DFT results

| Compound | Case | Method | Remark | Result |
|---|---|---|---|---|
| amorphous HfO2 surface at a coverage of 6.7 OH per nm² | surface O atom (bonded to Hf, and to Si of the adsorbate; accepting an H bond from O; 1.1 Å below the adsorbate-free surface's top heavy atom) beside reacted SiCl4 (split into Cl3Si (on O) and Cl (on Hf)), surface concentration Γ = 0.84 nm⁻² | HSE06 ΔSCF on r2SCAN+rVV10 geometries | its lab check passed, but had no case like this; one small patch, and a learned potential made the glass; other products may be lower | O 1s XPS binding energy referred to the vacuum level of the surface before adsorption and calibrated to a single measured peak 536.10 eV; binding energy offset of the oxygen 1s photoemission peak from the substrate's own peak 1.75 eV |
| amorphous HfO2 between TiN(001) electrodes | added O atom (bonded to 4 Ti at 1.89 to 1.90 Å; 3.2 Å into the electrode from the electrode's outer plane) at interstitial O (3.2 Å into the electrode from the electrode's outer plane) in a stack | LAK ΔSCF on r2SCAN geometries | atoms' shifts narrowly missed their lab check; one small model of the interface; the stack has a lower, rebuilt form | O 1s core-level binding energy referenced to EF and calibrated against one experimental peak 530.31 eV |
| bare α-Al2O3(0001) | surface O atom (bonded to 3 Al, and to In of the adsorbate; 0.2 Å below the adsorbate-free surface's top heavy atom; one of 3 alike) beside reacted InMe3 (split into CH3In (on O) and 2 × CH3 (on Al)), coverage 0.73 per nm² | HSE06 ΔSCF on r2SCAN+rVV10 geometries | its lab check passed, but had no case like this; other products may be lower | O 1s XPS binding energy referred to the vacuum level of the surface before adsorption and calibrated to a single measured peak 535.78 eV; binding energy offset of the oxygen 1s photoemission peak from the substrate's own peak 0.54 eV |
| dehydrated a-SiO2 surface carrying free OH groups (1.4 per nm²) alongside strained, exposed Si atoms | surface O atom (bonded to H and Si, and to Hf of the adsorbate; 0.3 Å below the adsorbate-free surface's top heavy atom) beside intact adsorbed HfCl4, surface concentration Γ = 0.69 nm⁻² | HSE06 ΔSCF on r2SCAN+rVV10 geometries | its lab check passed, but had no case like this; one small patch, and a learned potential made the glass; the surface is metastable, as it has a lower form; at best metastable, as a reacted form is lower | O 1s XPS binding energy referred to the vacuum level of the surface before adsorption and calibrated to a single measured peak 539.70 eV; binding energy offset of the oxygen 1s photoemission peak from the substrate's own peak 1.55 eV |
| AlN(0001) with its top Al layer fully capped by OH and H2O in a 3:1 ratio | surface O atom (bonded to H and Al, and to Hf of the adsorbate; donating an H bond to O; level with the adsorbate-free surface's top heavy atom; one of 3 alike) beside reacted HfCl4 (split into Cl3Hf (on O) and Cl (with no bond to the surface)), surface concentration Γ = 1.00 nm⁻² | HSE06 ΔSCF on r2SCAN+rVV10 geometries | its lab check passed, but had no case like this; the slab has an unscreened polarization field; the surface is metastable, as it has a lower form; the slab's own field lowers the top's lines by roughly 0.55 eV against the substrate's; other products may be lower | O 1s XPS binding energy referred to the vacuum level of the surface before adsorption and calibrated to a single measured peak 536.69 eV |
| Mo(110)-(2×1) with 0.5 ML of O in threefold hollow sites | O atom (in OH; bonded to H, and to 3 Mo of the surface) of the adsorbed product of the step H2O → OH* + H* (H2O dissociates at a bond to H), surface concentration Γ = 0.89 nm⁻² | r2SCAN ΔSCF on r2SCAN+rVV10 geometries | the product may have lower forms | O 1s core-level binding energy relative to EF (calibrated against one experimental peak) 532.12 eV |
| Si(100)-(2×1) with two F atoms per dimer, one at each end | O atom (in C2H4O2; bonded to C, and to Si of the surface) of reacted acetic acid (inserted into a surface Si-Si bond), surface concentration Γ = 0.85 nm⁻² | r2SCAN ΔSCF on r2SCAN+rVV10 geometries | other products may be lower | O 1s XPS binding energy referred to the vacuum level of the surface before adsorption and calibrated to a single measured peak 538.02 eV |
| (111) face of TiN with a full O adlayer, one-third H-capped, occupying the positions of the missing next N layer | O atom (bonded to C, and to Ti of the surface; accepting an H bond from O) of intact adsorbed hexafluoroacetylacetone (enol), surface concentration Γ = 1.08 nm⁻² | r2SCAN ΔSCF on r2SCAN+rVV10 geometries | its lab check passed, but had no case like this; an idealized termination; a bond of the surface opens | O 1s core-level binding energy relative to EF (calibrated against one experimental peak) 531.56 eV |